Compound & Symmetry & Case & experiment & Theory & Remark & Result \\
\hline
CsCa$_{2}$O$_{6}$I & R3, rhombohedral & - & - & SevenNet-0 (machine-learned potential) & - & C$_{44}$ 25.66 GPa; highest Γ-point phonon frequency of the simulation cell 662.5 cm^-1; ν (Hill average) 0.312; aggregate compressional wave velocity V$_{P}$ 4.901 km/s; polycrystalline transverse sound velocity 2.561 km/s; Θ$_{D}$ (elastic) 334.8 K \\
ZnTe (zinc telluride) & F-43m, cubic & Hf$_{Zn}$, on 1 of 16 sublattice sites & undoped ZnTe (cubic, F-43m): band gap 2.28 eV (300 K, direct) & DSH & - & theoretical largest energy gap near the Fermi level 1.657 eV; theoretical electronic gap between occupied and empty levels 0.876 eV; total magnetization of the cell 2 μ_B; maximum local spin moment 0.889 μ_B \\
Ti$_{3}$InS$_{6}$ & R-3, rhombohedral & (11-20) face, 11.6 Å thick film & - & rev-vdW-DF2 & doubtful: it includes the strain energy of another functional's geometry & surface formation energy 0.53 J m-2 \\
LaRuFeP$_{2}$ & I-4m2, tetragonal & (100) face, 5.9 Å thick film & - & r2SCAN & - & surface formation energy 1.80 J m-2 \\
AgCuSn & F-43m & (110) surface, 8.6 Å film & - & HSE06 & doubtful: it includes the strain energy of another functional's geometry & surface formation energy 0.77 J m-2 \\
MgAc$_{2}$O$_{4}$ & I4/mmm, tetragonal & (100) face, 9.8 Å thick film & - & SOGGA & - & ionization potential (IP) 3.71 eV \\
Ti$_{2}$VO$_{6}$ & Pnnm, orthorhombic & (100) face, 4.7 Å thick film & - & PBEsol & - & density of electronic states g(E) within roughly 0.2 eV on either side of the Fermi level 0.537 states/eV per atom; spin polarization ratio near the Fermi energy 76.70 %; maximum local spin moment 0.482 μ_B \\
ordered Ba$_{0.5}$Ca$_{0.5}$Ni$_{2}$Ge & P-6m2, hexagonal & Pt$_{Ni}$ (6-fold site), on 1 of 16 sublattice sites & - & HSEsol & - & density of electronic states g(E) within roughly 0.4 eV on either side of the Fermi level 0.428 states/eV per atom \\
ordered Hf$_{1.5}$Zr$_{0.5}$CN & C2/m, monoclinic & V$_{Hf}^{0}$ (next to 2 C and 4 N), supercell of 32 atoms & - & r2SCAN & - & mean outward displacement of first-shell atoms from the defect site 0.138 angstrom; maximum atomic displacement in the host lattice 0.161 angstrom \\
Ta$_{2}$C (tantalum hemicarbide) & P-31m, trigonal & (11-20) face, 10.7 Å thick film & - & HSE06 & - & density of electronic states g(E) within roughly 0.2 eV on either side of the Fermi level 0.475 states/eV per atom \\
Mo7Cr & R-3m & neutral Mo vacancy (site 1 of 3), 32-atom cell & - & HSE06 & - & density of electronic states g(E) within roughly 0.4 eV on either side of the Fermi level 0.470 states/eV per atom \\
tetragonal bismuth oxybromide & - & V$_{Bi}^{0}$, supercell of 24 atoms & - & r²SCAN+D3(BJ) & - & mean outward displacement of first-shell atoms from the defect site 0.244 angstrom; maximum atomic displacement in the host lattice 0.246 angstrom \\
VNi$_{2}$Ga & I4/mmm, tetragonal & (100) face, 7.8 Å thick film & - & LDA & - & density of electronic states g(E) within roughly 0.2 eV on either side of the Fermi level 1.009 states/eV per atom \\
In$_{2}$AlPSb$_{2}$ & I-4m2, tetragonal & - & - & HSE06 & - & volume 29.8 Å^3/atom \\
RuCo$_{2}$Ni$_{3}$Cu$_{2}$ & C2/m, monoclinic & - & - & PBEsol & - & formation enthalpy 0.15 eV atom⁻¹ \\
Ca3La3Sn4 & Amm2 & Zr substituting for La (site 1 of 2), 1 in 9 & - & r2SCAN & - & substitution energy 1.64 eV \\
TiTaMo$_{3}$ & Fmm2, orthorhombic & (110) face, 10.4 Å thick film & - & BEEF-vdW & doubtful: it includes the strain energy of another functional's geometry & surface formation energy 2.84 J m-2 \\
Sc2Te3 & Fddd & (001) surface, 18.2 Å film & - & HISS & doubtful: it includes the strain energy of another functional's geometry & surface formation energy 0.36 J m-2 \\
Rb$_{2}$KTeH & P4/mmm, tetragonal & As$_{Te}$, on 1 of 8 sublattice sites & - & r2SCAN & - & substitution energy 2.84 eV \\
W$_{2}$IrRh$_{5}$ & Amm2, orthorhombic & - & - & PET-OMAD-S (machine-learned potential) & - & modulus of rigidity (Hill average) 143.2 GPa; E$_{Hill}$ 371.3 GPa; ν (Hill average) 0.297; aggregate compressional wave velocity V$_{P}$ 5.563 km/s; polycrystalline transverse sound velocity 2.991 km/s; Θ$_{D}$ (elastic) 413.2 K \\
Ti$_{3}$Pt & Pm-3n, cubic & Ca$_{Ti}$, on 1 of 24 sublattice sites & - & r2SCAN & - & density of electronic states g(E) within roughly 0.4 eV on either side of the Fermi level 1.207 states/eV per atom \\
HfZrTaTiO$_{8}$ & P2, monoclinic & - & - & SevenNet-l3i5 (machine-learned potential) & - & modulus of rigidity (Hill average) 38.79 GPa; E$_{Hill}$ 107.6 GPa; highest Γ-point phonon frequency of the simulation cell 777.0 cm^-1; mixing energy relative to Hf$_{2}$TaTiO$_{8}$ and Zr$_{2}$TaTiO$_{8}$ in the C222 structure 0.182 meV atom⁻¹; ν (Hill average) 0.387; aggregate compressional wave velocity V$_{P}$ 5.758 km/s \\
Hf$_{2}$ZrNbN$_{4}$ & R-3m, rhombohedral & - & - & r2SCAN & - & density of electronic states g(E) within roughly 0.2 eV on either side of the Fermi level 0.333 states/eV per atom \\
AgFeRh$_{4}$Al$_{2}$ & P4/mmm, tetragonal & - & - & r2SCAN & - & density of electronic states g(E) within roughly 0.4 eV on either side of the Fermi level 0.443 states/eV per atom; spin polarization ratio near the Fermi energy -18.02 %; maximum local spin moment 3.388 μ_B \\